DFT results

Formula  Space group  Method  Remark  Result
Rh$_3$ErSi$_2$  P6/mmm, No. 191  r²SCAN  -  optical reflectivity R at 450 nm 43 %; optical reflectivity R at 550 nm 67 %; optical reflectivity R at 633 nm 62 %; optical reflectivity R at 650 nm 62 %
Ni$_2$ZrGe$_3$  I4/mmm, No. 139  r²SCAN  -  real part ε$_1$ of the complex permittivity for 633 nm light 0.88; imaginary part of the dielectric function at 633 nm 25
ordered Ba$_{0.8}$Ca$_{0.2}$Mg  P4/mmm, No. 123  r²SCAN  -  imaginary part of the interband dielectric function at 3 eV 6.4; imaginary part of the interband dielectric function at 5 eV 2.1
Ga$_3$La$_2$Ca  P4/mmm, No. 123  r²SCAN  -  optical reflectivity R at 450 nm 60 %; optical reflectivity R at 550 nm 66 %; optical reflectivity R at 633 nm 65 %; optical reflectivity R at 650 nm 64 %
AlTaHf$_2$  P4/mmm, No. 123  r²SCAN  -  size of the Ta NMR quadrupolar coupling C$_Q$ 1065 MHz; Ta NQR frequency ν$_{NQR}$ (highest line) 228 MHz; electric field gradient (EFG) V$_{zz}$ at aluminum nuclei -0.27 ×10²¹ V/m²; EFG asymmetry (Al) 0.00; size of the Al NMR quadrupolar coupling C$_Q$ 0.957 MHz; Al NQR frequency ν$_{NQR}$ (highest line) 0.287 MHz
luzonite-type In$_{0.25}$Ga$_{0.75}$As  -  r2SCAN+rVV10  -  average partial charge on indium by Bader partitioning 0.81 e; average partial charge on gallium by Bader partitioning 0.77 e; average partial charge on arsenic by Bader partitioning -0.78 e
AuPd$_2$  I4/mmm, No. 139  r²SCAN  -  electric field gradient (EFG) V$_{zz}$ at palladium nuclei -2.43 ×10²¹ V/m²; EFG asymmetry (Pd) 0.00; size of the Pd NMR quadrupolar coupling C$_Q$ 38.8 MHz; Pd NQR frequency ν$_{NQR}$ (highest line) 11.6 MHz
Ni4ZnIn  C2/m, No. 12  r²SCAN  -  N(E$_F$) 0.68 per eV per atom
Cu2PdBr8  C2/m  r2SCAN+rVV10  -  atomic volume 29 Å³ per atom
Cu$_4$Tb$_3$Ge$_4$  Immm, No. 71  r²SCAN  -  Tb 5d PDOS at E$_F$ (states/eV/Tb atom) 0.31; Cu 3d PDOS at E$_F$ (states/eV/Cu atom) 0.083; Ge 4s PDOS at E$_F$ (states/eV/Ge atom) 0.011; Ge 4p PDOS at E$_F$ (states/eV/Ge atom) 0.17
Fe$_6$Ba$_7$S$_{14}$  C2/c, No. 15  HSE06  -  calculated energy gap 2.5 eV
Pt$_4$YCa$_3$  I4/mmm, No. 139  r²SCAN  -  distance between the nearest calcium and platinum atoms 2.97 angstrom; distance between the nearest yttrium and platinum atoms 2.97 angstrom
Hf3Fe2Rh  P4/mmm  r²SCAN  metallic, and in good metals electrons carry most of the heat  K/G 2.30; longitudinal sound velocity 4.53 km/s; sound velocity v$_T$ (shear mode) 2.37 km/s; average sound speed v$_{avg}$ 2.66 km/s; Debye temperature (Θ$_D$) 313 K; minimum lattice thermal conductivity 0.81 W m-1 K-1
VZnTl$_2$F$_6$  Fm$\bar{3}$m, No. 225  r2SCAN+U  -  magnetic moment per atom 0.3 μ_B/atom
Al$_7$Ag$_5$Y  Imm2, No. 44  r²SCAN  -  volume-specific absorption cross-section σ$_{abs}$/V of a small sphere in H₂O (400–700 nm) 9.8 μm²/μm³; volume-specific absorption cross-section σ$_{abs}$/V of a small sphere in H₂O (700–1350 nm) 4.3 μm²/μm³
InPd$_6$NaO$_8$  Pm$\bar{3}$, No. 200  r²SCAN  -  atomic volume 12 Å³ per atom